Simulation summary

| Formula | Space group | Case | Theory | Remark | Result |
|---|---|---|---|---|---|
| NaAlSSe | R3m | on the lattice of AgAlSSe | HSE | - | computed direct band gap 2.192 eV |
| tetragonal Ru2SrAs2 | I4/mmm | - | SevenNet-0 (machine-learned potential) | without LO-TO splitting | highest-frequency Γ mode without LO–TO splitting 217 cm⁻¹ |
| β-FeB | - | without spin polarization | AM05 | - | mean density of states in a window of roughly ±0.2 eV centred on EF 1.307 states/eV per atom; relative energy vs. the run started from ferromagnetic order 85.64 meV per Fe atom |
| tetragonal CoFe2V | P4/mmm | under uniaxial strain of -0.75% in the [100] direction | LDA | doubtful | mean density of states in a window of roughly ±0.2 eV centred on EF 1.059 states/eV per atom; ⟨vF⟩ 2.055 10⁵ m/s; near-EF spin polarization -65.56 %; maximum atom-resolved spin moment 1.651 Bohr magnetons |
| tetragonal Ag3W | I4/mmm | with the lattice vectors of WPt3 | GGA-PBE | - | mean distance to the closest neighbouring atom 2.770 angstrom; average Ag-site bond length (12 nearest neighbors) 2.798 angstrom |
| tetragonal ordered GaP0.5Sb0.5 | P-4m2 | P-4m2 chemical order, 50% hetero-pairs | r²SCAN | - | E − E(P-4m2 order, 33% unlike pairs) 4.335 meV atom⁻¹ |
| HfZrTiSe6 | R3 | - | GGA-PBE | doubtful | mean density of states in a window of roughly ±0.2 eV centred on EF 0.147 states/eV per atom |
| Nb2TiVO8 | C2/m | +1.5% shear strain between [010] and [001] | GGA-PBE | - | total magnetic moment per atom 0.22 μB/atom |
| monoclinic AlInS3 | Cm | - | rSCAN | - | computed direct band gap 2.286 eV |
| TiSi2-type TiGe2 | - | applied [010]–[001] shear of +5.4% | GGA-PBE | - | mean density of states in a window of roughly ±0.2 eV centred on EF 0.359 states/eV per atom |
| cubic Sn3Na | Pm-3m | under uniaxial strain of -1.2% in the [001] direction | GGA-PBEsol | - | atomic volume 25.5 Å^3/atom |
| rhombohedral Sb2Se2Te | R-3m | - | r²SCAN+D3(BJ) | - | E_f -0.19 eV/atom |
| tetragonal AgCuRu | I4mm | +1.5% (110) biaxial strain, out-of-plane dimension fixed | r²SCAN | - | computed band gap Eg 0.00 eV |
| Eu3GaO | Pm-3m | +3% uniaxial strain along [111] | GGA-PBE | - | maximum atom-resolved spin moment 6.596 Bohr magnetons; strain energy per atom 4.547 meV atom⁻¹; uniaxial stress (tension positive) 2.098 GPa |
| CoNi2Cu | P2/m | - | SevenNet-l3i5 (machine-learned potential) | - | E_f 0.05 eV/atom |
| In4AlP5 | R3m | - | GGA-PBEsol | - | length of lattice vector a 4.098 angstrom; lattice parameter c 50.22 angstrom; crystal density 4.372 g cm⁻³; mean distance to the closest neighbouring atom 2.486 angstrom |
| BiSb3Te6 | - | nanosheet | r²SCAN | doubtful: it includes the strain energy of another functional's geometry | E_f -0.15 eV/atom |
| cubic MgTi | Pm-3m | - | EAM (force field) | - | atomic volume 19.6 Å^3/atom |
| wurtzite BeSe | P63mc | +1.5% biaxial strain in the (0001) plane | GGA-PBEsol | - | atomic volume 17.4 Å^3/atom |
| pyrite-type PtP2 | Pa-3 | +3% (001) biaxial strain, out-of-plane dimension fixed | PET-OMat-S (machine-learned potential) | - | strain energy per atom 34.72 meV atom⁻¹; half-trace of the in-plane stress tensor (compression negative) 10.95 GPa |
| monoclinic Nb2TaAsO10 | Pm | with the lattice vectors of TaNb2VO10 | GGA-PBE | - | computed direct band gap 2.075 eV |
| orthorhombic CoCdF4 | Cmmm | - | GGA-PBEsol | - | atomic volume 13.3 Å^3/atom |
| orthorhombic Al3B5N8 | Imm2 | - | rev-vdW-DF2 | - | atomic volume 10.2 Å^3/atom |
| monoclinic ordered Ge1.5Sn1.5N4 | Pm | - | PET-OMat-S (machine-learned potential) | without LO-TO splitting | highest-frequency Γ mode without LO–TO splitting 828 cm⁻¹ |